Relaxed structures from a DFT study of Mg on In's site at the P core of the 90° Shockley partial in InP (F-43m)

They can include metastable forms and reference structures, such as a clean host or a free molecule. Learned potentials proposed many of the starting structures, and made any amorphous part.

The defect in the dipole's cell (In287MgP288, charge -1), relaxed in r2SCAN:
576
Lattice="20.4103 -20.5032 0.021 22.9027 20.5032 -0.0398 0 0 16.707" pbc="T T T"
P 11.416 -10.667 0.022
Mg 21.085 -9.823 0.005
P 21.143 -7.292 0.002
P 28.3 -7.267 0.001
In 8.954 -6.366 0.016
In 23.509 -6.403 -0.001
In 30.695 -6.436 0.023
P 30.781 -3.867 0.009
P 37.693 -3.93 -0.001
P 8.853 -3.811 0.014
P 23.699 -3.835 -0.004
In 3.964 -2.976 0.006
In 18.937 -2.991 -0.004
P 19.366 -0.451 -0.009
In 1.107 0.434 0.002
In 8.184 0.408 0.034
P 36.874 2.934 -0.007
P 22.073 2.99 -0.011
In 17.377 3.9 -0.006
In 24.488 3.865 -0.013
P 17.441 6.444 0.004
P 24.6 6.421 -0.006
P 31.882 6.361 0.039
In 19.832 7.282 -0.005
In 27.02 7.267 0
In 34.308 7.254 -0.007
P 12.647 9.79 -0.015
P 19.842 9.834 0.003
P 27.053 9.828 -0.006
In 15.039 10.624 0.031
In 22.237 10.695 -0.01
In 29.473 10.686 0.008
P 29.441 13.248 -0.015
P 22.183 13.252 -0.015
In 17.39 14.025 -0.004
In 24.588 14.107 -0.021
In 19.638 17.496 -0.032
P 3.53 -0.441 0.065
In 31.866 3.783 0.114
P 15.005 13.174 0.087
In 14.548 0.591 0.194
In 33.182 -3.089 0.288
P 33.932 -0.617 0.903
In 12.057 0.594 1.46
P 36.004 -0.629 1.743
P 12.756 -3.72 1.927
In 12.679 -6.3 2.028
P 30.051 -0.5 2.006
In 25.387 0.444 1.99
In 40.848 0.454 2.039
P 11.425 3.038 2.011
In 6.751 3.9 2.03
In 13.786 3.94 2.046
In 9.057 7.281 2.028
In 23.225 17.514 2.048
P 22.84 20.058 2.045
P 17.625 -17.504 2.088
In 20.037 -16.631 2.091
P 19.916 -14.086 2.084
P 27.077 -14.058 2.063
In 15.033 -13.261 2.094
In 22.323 -13.203 2.098
P 15.031 -10.685 2.098
P 22.267 -10.675 2.06
P 29.446 -10.68 2.074
In 31.854 -9.903 2.086
In 10.217 -9.762 2.115
In 17.474 -9.841 2.062
In 24.648 -9.839 2.094
P 31.843 -7.363 2.092
P 17.527 -7.265 2.098
P 24.715 -7.273 2.078
P 10.233 -7.176 2.102
In 19.965 -6.411 2.058
In 27.106 -6.43 2.083
P 27.226 -3.867 2.075
P 5.222 -3.815 2.106
P 20.097 -3.84 2.102
In 36.513 -3.142 2.102
In 22.52 -2.971 2.076
In 29.618 -3.043 2.093
In 7.648 -2.913 2.14
In 15.287 -2.932 2.056
P 15.909 -0.442 2.116
P 22.948 -0.427 2.058
In 4.782 0.435 2.13
In 18.282 0.424 2.106
P 4.388 2.977 2.067
P 18.508 2.983 2.082
P 25.709 2.993 2.062
In 35.544 3.724 2.079
In 28.162 3.825 2.073
In 20.899 3.853 2.082
P 35.506 6.319 2.069
P 21.005 6.412 2.085
P 28.243 6.393 2.082
P 13.84 6.475 2.08
In 30.677 7.242 2.132
In 16.244 7.262 2.092
In 23.405 7.281 2.084
P 16.245 9.808 2.115
P 23.437 9.84 2.082
P 30.705 9.822 2.096
In 18.635 10.662 2.093
In 25.847 10.7 2.081
P 18.585 13.215 2.094
P 25.812 13.261 2.071
In 20.971 14.087 2.076
In 28.23 14.129 2.076
P 20.837 16.643 2.057
In 34.222 -6.542 2.222
P 7.235 -0.376 2.252
P 33.032 2.884 2.252
P 34.166 -4.003 2.409
In 32.351 0.417 2.651
P 12.32 -0.419 3.853
In 28.829 0.427 4.038
In 37.086 0.431 3.992
In 21.116 -9.849 4.15
In 11.649 -2.886 4.086
P 26.446 -0.442 4.129
P 39.564 -0.436 4.056
In 1.133 0.439 4.149
P 14.924 2.972 4.119
P 36.85 2.973 4.148
P 7.873 3.104 4.139
In 39.292 3.847 4.128
In 10.264 3.938 4.11
P 10.254 6.481 4.117
P 24.437 16.649 4.141
In 19.638 17.529 4.133
P 21.226 -17.517 4.178
In 23.629 -16.658 4.183
P 16.279 -14.1 4.177
P 23.506 -14.112 4.178
In 18.705 -13.236 4.169
In 25.896 -13.248 4.172
P 11.418 -10.678 4.197
P 18.681 -10.68 4.169
P 25.857 -10.698 4.173
In 28.248 -9.875 4.169
In 13.835 -9.768 4.171
P 21.135 -7.279 4.166
P 28.247 -7.331 4.172
P 13.864 -7.183 4.151
In 30.656 -6.596 4.186
In 16.322 -6.372 4.173
In 23.537 -6.415 4.161
In 9.034 -6.236 4.193
P 30.642 -4.071 4.166
P 23.684 -3.852 4.164
P 37.703 -3.903 4.204
P 16.433 -3.804 4.19
P 9.067 -3.63 4.198
In 3.939 -2.988 4.183
In 18.901 -2.965 4.178
In 26.086 -2.991 4.159
P 3.536 -0.447 4.173
P 19.363 -0.43 4.236
In 14.718 0.397 4.192
In 21.793 0.435 4.176
P 29.356 2.947 4.184
P 22.088 2.989 4.165
In 17.311 3.83 4.162
In 24.504 3.857 4.155
P 17.408 6.39 4.179
P 24.616 6.42 4.165
P 31.878 6.353 4.244
In 19.802 7.249 4.172
In 34.311 7.239 4.163
In 12.65 7.287 4.167
In 27.035 7.282 4.166
P 12.64 9.827 4.173
P 19.828 9.806 4.176
P 27.08 9.851 4.165
In 15.048 10.613 4.21
In 22.222 10.678 4.17
In 29.503 10.734 4.175
P 22.174 13.235 4.163
P 29.51 13.315 4.159
In 17.392 14.044 4.188
In 24.577 14.095 4.157
In 31.849 3.774 4.333
P 15.026 13.153 4.264
In 8.358 0.587 4.38
In 32.926 -3.126 4.489
P 32.253 -0.635 5.129
In 10.845 0.586 5.65
P 30.174 -0.633 5.949
P 36.122 -0.5 6.137
In 40.819 0.438 6.146
In 29.58 -3.129 6.238
In 25.358 0.457 6.245
P 11.431 3.036 6.173
In 20.889 3.84 6.249
In 13.82 3.855 6.221
In 28.128 3.855 6.245
P 13.834 6.413 6.237
In 9.064 7.275 6.22
P 25.802 13.243 6.243
In 20.972 14.096 6.248
In 28.218 14.106 6.24
P 20.833 16.654 6.225
In 23.222 17.526 6.227
P 22.848 20.074 6.193
P 17.601 -17.514 6.261
In 20.022 -16.654 6.265
P 19.902 -14.1 6.267
P 27.082 -14.067 6.273
In 15.077 -13.218 6.265
In 22.315 -13.247 6.265
P 15.055 -10.653 6.256
P 22.274 -10.691 6.269
P 29.452 -10.681 6.26
In 31.853 -9.88 6.288
In 10.218 -9.765 6.282
In 17.489 -9.817 6.254
In 24.673 -9.836 6.256
P 17.531 -7.256 6.255
P 24.702 -7.279 6.26
P 31.844 -7.338 6.299
P 10.232 -7.179 6.279
In 27.102 -6.456 6.263
In 19.96 -6.412 6.251
In 12.677 -6.301 6.262
P 20.105 -3.851 6.255
P 27.189 -3.899 6.26
P 5.202 -3.845 6.262
P 12.743 -3.716 6.269
In 22.528 -2.983 6.255
In 36.505 -3.048 6.276
In 7.615 -2.921 6.263
In 15.252 -2.915 6.299
P 6.991 -0.435 6.315
P 22.955 -0.44 6.262
In 4.623 0.424 6.297
In 18.121 0.432 6.309
P 4.382 2.979 6.257
P 18.484 2.979 6.256
P 25.69 3.003 6.254
In 35.639 3.848 6.278
In 6.755 3.887 6.256
P 21 6.402 6.258
P 28.232 6.415 6.263
P 35.558 6.407 6.254
In 16.228 7.244 6.269
In 23.402 7.267 6.251
In 30.664 7.268 6.308
P 16.242 9.795 6.296
P 23.433 9.828 6.256
P 30.7 9.841 6.271
In 18.633 10.648 6.265
In 25.844 10.683 6.252
P 18.593 13.2 6.266
In 34.234 -6.531 6.368
P 15.661 -0.376 6.416
P 33.218 2.942 6.432
P 34.19 -3.986 6.486
In 33.843 0.466 6.823
P 10.574 -0.437 8.028
In 29.126 0.434 8.192
In 37.36 0.408 8.17
In 25.893 -13.202 8.346
P 25.872 -10.653 8.349
In 28.274 -9.824 8.345
P 13.896 -7.229 8.328
In 16.341 -6.4 8.35
P 16.486 -3.844 8.345
P 23.693 -3.841 8.349
In 26.098 -2.966 8.343
In 11.273 -2.904 8.26
P 19.365 -0.453 8.344
P 39.745 -0.451 8.28
P 26.642 -0.435 8.26
In 21.768 0.438 8.329
P 36.878 2.939 8.346
P 7.933 2.98 8.322
P 22.072 2.989 8.342
P 29.391 2.976 8.312
P 15.001 3.106 8.334
In 10.293 3.892 8.274
In 17.376 3.902 8.348
In 24.487 3.864 8.34
In 39.295 3.859 8.324
P 10.255 6.44 8.3
P 24.599 6.42 8.347
In 12.655 7.246 8.325
In 19.831 7.283 8.348
In 34.309 7.255 8.346
P 12.65 9.789 8.339
P 27.052 9.828 8.348
In 22.236 10.695 8.344
P 29.44 13.248 8.339
P 22.183 13.252 8.338
In 17.391 14.026 8.349
In 24.588 14.106 8.332
P 24.454 16.662 8.314
In 19.638 17.497 8.322
P 21.217 -17.519 8.356
In 23.616 -16.656 8.36
P 16.282 -14.087 8.361
P 23.51 -14.1 8.356
In 18.707 -13.233 8.36
P 11.418 -10.666 8.376
P 18.673 -10.673 8.357
In 13.849 -9.799 8.352
In 21.093 -9.825 8.356
P 21.133 -7.262 8.355
P 28.3 -7.267 8.354
In 8.954 -6.366 8.369
In 23.544 -6.407 8.353
In 30.698 -6.435 8.376
P 30.78 -3.866 8.362
P 37.693 -3.929 8.352
P 8.852 -3.811 8.368
In 3.964 -2.978 8.359
In 18.933 -2.99 8.35
P 3.53 -0.443 8.419
In 1.107 0.431 8.355
In 8.185 0.406 8.387
P 17.441 6.446 8.357
P 31.884 6.362 8.393
In 27.019 7.267 8.353
P 19.842 9.834 8.356
In 15.042 10.625 8.385
In 29.472 10.686 8.361
P 15.006 13.174 8.441
In 14.546 0.592 8.548
In 31.866 3.783 8.467
In 33.181 -3.088 8.642
P 33.931 -0.616 9.255
In 12.056 0.594 9.815
P 36.004 -0.627 10.096
P 12.754 -3.719 10.281
In 25.387 0.443 10.345
P 17.624 -17.503 10.443
In 20.038 -16.64 10.449
P 19.913 -14.09 10.448
P 27.082 -14.061 10.42
In 22.324 -13.237 10.447
P 15.038 -10.684 10.447
P 22.282 -10.682 10.439
P 29.451 -10.681 10.429
In 31.858 -9.902 10.44
In 24.682 -9.828 10.445
P 31.844 -7.362 10.446
P 24.716 -7.269 10.442
In 27.113 -6.429 10.44
In 12.678 -6.298 10.384
P 27.225 -3.866 10.43
In 22.523 -2.974 10.436
In 29.619 -3.042 10.448
In 15.284 -2.931 10.412
P 30.051 -0.499 10.36
P 22.948 -0.429 10.411
In 40.848 0.454 10.392
P 4.392 2.973 10.422
P 11.425 3.038 10.366
P 18.507 2.985 10.435
P 25.709 2.992 10.415
In 35.546 3.725 10.434
In 28.162 3.824 10.426
In 6.754 3.896 10.384
In 13.786 3.94 10.4
In 20.899 3.854 10.436
P 35.509 6.321 10.422
P 21.005 6.412 10.438
P 28.243 6.392 10.435
P 13.84 6.475 10.435
In 9.062 7.279 10.382
In 16.244 7.262 10.447
In 23.404 7.281 10.438
P 23.436 9.841 10.436
P 30.705 9.822 10.449
In 18.635 10.662 10.447
In 25.847 10.7 10.435
P 18.585 13.215 10.447
P 25.812 13.26 10.425
In 20.971 14.088 10.429
In 28.229 14.129 10.43
P 20.837 16.643 10.411
In 23.225 17.514 10.402
P 22.84 20.059 10.399
In 15.036 -13.262 10.454
In 10.216 -9.761 10.468
In 17.473 -9.826 10.457
P 17.518 -7.258 10.453
P 10.232 -7.175 10.456
In 19.95 -6.412 10.455
P 5.222 -3.815 10.46
P 20.098 -3.846 10.45
In 36.513 -3.14 10.455
In 7.648 -2.914 10.494
P 15.907 -0.442 10.469
In 4.783 0.43 10.483
In 18.28 0.426 10.459
In 30.677 7.241 10.486
P 16.245 9.809 10.469
In 34.223 -6.541 10.575
P 7.236 -0.377 10.605
P 33.033 2.885 10.605
P 34.166 -4.002 10.762
In 32.351 0.417 11.004
P 12.32 -0.419 12.207
In 37.086 0.431 12.346
In 11.649 -2.886 12.442
P 39.564 -0.436 12.409
In 28.829 0.426 12.392
P 21.227 -17.517 12.536
In 23.629 -16.658 12.534
P 16.279 -14.1 12.535
P 23.506 -14.113 12.532
In 18.706 -13.236 12.542
In 25.895 -13.248 12.524
P 11.418 -10.678 12.546
P 18.681 -10.68 12.538
P 25.858 -10.697 12.529
In 28.248 -9.875 12.521
In 13.836 -9.768 12.527
P 21.135 -7.279 12.536
P 28.247 -7.331 12.529
P 13.864 -7.183 12.504
In 30.656 -6.596 12.541
In 16.322 -6.372 12.545
In 23.537 -6.415 12.535
In 9.034 -6.236 12.548
P 30.642 -4.071 12.52
P 23.684 -3.852 12.522
P 16.433 -3.804 12.542
In 3.939 -2.987 12.538
In 18.901 -2.966 12.532
In 26.086 -2.991 12.518
P 3.537 -0.447 12.528
P 26.446 -0.442 12.483
In 1.133 0.439 12.504
In 14.718 0.397 12.547
In 21.793 0.435 12.53
P 29.356 2.947 12.537
P 14.923 2.972 12.473
P 22.088 2.989 12.518
P 36.85 2.973 12.503
P 7.873 3.104 12.495
In 17.311 3.83 12.516
In 39.292 3.847 12.486
In 10.264 3.938 12.464
In 24.504 3.857 12.508
P 17.408 6.39 12.533
P 24.616 6.42 12.518
P 10.254 6.481 12.473
In 19.802 7.249 12.526
In 34.311 7.239 12.518
In 12.65 7.287 12.522
In 27.035 7.282 12.52
P 12.64 9.827 12.528
P 19.828 9.806 12.53
P 27.08 9.851 12.518
In 22.222 10.678 12.524
In 29.503 10.735 12.529
P 22.174 13.236 12.517
P 29.51 13.315 12.512
In 17.392 14.044 12.542
In 24.577 14.095 12.511
P 24.437 16.649 12.495
In 19.638 17.529 12.487
In 21.115 -9.849 12.558
P 37.703 -3.903 12.557
P 9.067 -3.631 12.552
P 19.363 -0.431 12.585
P 31.878 6.352 12.597
In 15.048 10.613 12.565
P 15.026 13.153 12.618
In 8.358 0.587 12.735
In 31.849 3.774 12.687
In 32.926 -3.126 12.842
P 32.254 -0.635 13.482
In 10.844 0.586 14.005
P 30.175 -0.633 14.303
P 36.122 -0.502 14.49
In 40.82 0.439 14.5
P 11.43 3.036 14.528
P 22.848 20.074 14.547
P 17.601 -17.515 14.616
In 20.021 -16.645 14.621
P 19.906 -14.096 14.631
P 27.076 -14.064 14.629
In 15.075 -13.217 14.626
In 22.314 -13.211 14.613
P 15.05 -10.653 14.605
P 22.258 -10.683 14.649
P 29.447 -10.68 14.615
In 31.848 -9.88 14.642
In 10.219 -9.766 14.635
In 17.492 -9.831 14.649
In 24.637 -9.847 14.607
P 17.54 -7.262 14.61
P 24.701 -7.283 14.624
P 10.233 -7.179 14.632
In 27.095 -6.458 14.62
In 19.975 -6.412 14.648
In 12.678 -6.303 14.619
P 27.19 -3.9 14.616
P 5.202 -3.844 14.616
P 20.104 -3.847 14.603
P 12.744 -3.717 14.623
In 29.58 -3.129 14.592
In 22.525 -2.98 14.614
In 36.505 -3.049 14.629
In 7.614 -2.92 14.618
P 22.955 -0.438 14.615
In 25.358 0.459 14.6
P 4.379 2.983 14.612
P 18.485 2.978 14.608
P 25.69 3.005 14.607
In 20.89 3.839 14.602
In 35.637 3.847 14.633
In 6.752 3.891 14.61
In 13.82 3.855 14.575
In 28.128 3.856 14.598
P 13.834 6.413 14.592
P 21 6.402 14.611
P 28.233 6.416 14.616
P 35.556 6.405 14.607
In 16.227 7.244 14.623
In 9.059 7.276 14.574
In 23.403 7.267 14.605
P 23.434 9.828 14.609
P 30.701 9.841 14.624
In 18.633 10.647 14.619
In 25.845 10.684 14.606
P 18.593 13.2 14.619
P 25.803 13.243 14.597
In 20.971 14.095 14.602
In 28.218 14.107 14.594
P 20.833 16.654 14.579
In 23.222 17.526 14.58
P 31.843 -7.338 14.653
In 34.233 -6.532 14.721
In 15.255 -2.917 14.655
P 6.99 -0.434 14.669
In 4.622 0.428 14.651
In 18.123 0.43 14.661
In 30.664 7.268 14.661
P 16.241 9.794 14.65
P 34.19 -3.987 14.839
P 15.662 -0.377 14.77
P 33.217 2.941 14.786
In 33.843 0.465 15.177
P 10.573 -0.437 16.382
In 29.127 0.436 16.545
In 37.359 0.404 16.523
In 11.274 -2.905 16.613
P 39.745 -0.452 16.633
P 26.645 -0.431 16.614
In 10.29 3.893 16.628
P 21.217 -17.519 16.71
In 23.612 -16.642 16.714
P 16.277 -14.096 16.715
P 23.499 -14.092 16.709
In 18.692 -13.199 16.713
In 25.879 -13.193 16.699
P 18.699 -10.667 16.711
P 25.861 -10.646 16.702
In 13.849 -9.803 16.705
In 28.26 -9.825 16.699
P 13.899 -7.232 16.681
In 16.35 -6.406 16.703
P 16.489 -3.847 16.698
In 26.098 -2.961 16.696
In 21.768 0.439 16.683
P 7.93 2.982 16.676
P 29.391 2.977 16.665
P 15.002 3.106 16.688
In 39.29 3.856 16.677
P 10.251 6.441 16.654
In 12.652 7.247 16.679
P 24.454 16.662 16.668
